Calculations on adsorbed NH + adsorbed O → adsorbed OH + adsorbed N over Ru(10-15) with rev-vdW-DF2 (remark: not checked against measurements) yield an energy of reaction with all species adsorbed separately of 0.15 eV.